DFT results

Task: estimate the HSE06 result for a nitrogen-on-gallium antisite in wurtzite GaN (charge -1, spin 1/2, about Cs symmetry, nucleus: N with 1 N at 1.46 Å and 3 Ga at 1.98 to 2.14 Å, 1.46 Å from the atom with the most spin, mean of 2 alike).
Answer: isotropic hyperfine parameter A<sub>iso</sub> of ¹⁴N -1.33 MHz, axial part b of the ¹⁴N hyperfine interaction (A∥ = a<sub>iso</sub> + 2b) 3.38 MHz, ¹⁴N quadrupole coupling constant e²qQ/h 3.59 MHz, EFG asymmetry (V<sub>xx</sub> − V<sub>yy</sub>)/V<sub>zz</sub> 0.27, ∫(ρ↑ − ρ↓) dV over the atom's Voronoi cell 0.057 electrons and N<sub>p</sub>↑ − N<sub>p</sub>↓ in the atom's PAW sphere 0.024 electrons

Q: What does DD-PBE0 on HSE06 geometries give for the silicon vacancy in N<sub>2</sub>OSi<sub>2</sub> (Cmc2<sub>1</sub>) (charge +1, spin 1/2, about C1 symmetry, nucleus: N with 3 Si at 1.72 Å, 2.77 Å from the atom with the most spin) (remark: the state is in doubt)?
A: The isotropic hyperfine parameter A<sub>iso</sub> of ¹⁴N is -0.11 MHz, the axial part b of the ¹⁴N hyperfine interaction (A∥ = a<sub>iso</sub> + 2b) is 0.66 MHz, the ¹⁴N quadrupole coupling constant e²qQ/h is -2.07 MHz and the ∫(ρ↑ − ρ↓) dV over the atom's Voronoi cell is 0.009 electrons.

Task: estimate the HSE06 result for platinum at the silicon position in beta-N<sub>4</sub>Si<sub>3</sub> (charge +1, spin 1/2, about Cs symmetry, nucleus: N with 2 Si at 1.74 Å and 1 Pt at 1.84 Å, 1.84 Å from the atom with the most spin).
Answer: isotropic hyperfine parameter A<sub>iso</sub> of ¹⁴N 12.0 MHz, axial part b of the ¹⁴N hyperfine interaction (A∥ = a<sub>iso</sub> + 2b) 8.17 MHz, ¹⁴N quadrupole coupling constant e²qQ/h -1.54 MHz, EFG asymmetry (V<sub>xx</sub> − V<sub>yy</sub>)/V<sub>zz</sub> 0.71, ∫(ρ↑ − ρ↓) dV over the atom's Voronoi cell 0.097 electrons and local s-channel spin population (PAW-sphere projection) 0.005 electrons

Task: estimate the DD-PBE0 on HSE06 geometries result for a complex of the aluminum vacancy and boron at the aluminum position in wurtzite AlN (P6<sub>3</sub>mc) (charge 0, spin 3/2, about C1 symmetry, nucleus: N with 3 Al at 1.85 Å, 3.42 Å from the atom with the most spin).
Answer: isotropic hyperfine parameter A<sub>iso</sub> of ¹⁴N 9.61 MHz, axial part b of the ¹⁴N hyperfine interaction (A∥ = a<sub>iso</sub> + 2b) 7.31 MHz, ¹⁴N quadrupole coupling constant e²qQ/h 2.95 MHz and ∫(ρ↑ − ρ↓) dV over the atom's Voronoi cell 0.467 electrons

Q: What does DD-PBE0 on HSE06 geometries give for the boron vacancy in c-BN (charge -2, spin 1/2, about C3v symmetry, nucleus: N with 3 B at 1.47 to 1.48 Å, 2.77 Å from the atom with the most spin, mean of 3 alike)?
A: The isotropic hyperfine parameter A<sub>iso</sub> of ¹⁴N is 5.66 MHz, the axial part b of the ¹⁴N hyperfine interaction (A∥ = a<sub>iso</sub> + 2b) is 2.96 MHz, the ¹⁴N quadrupole coupling constant e²qQ/h is -3.01 MHz and the ∫(ρ↑ − ρ↓) dV over the atom's Voronoi cell is 0.051 electrons.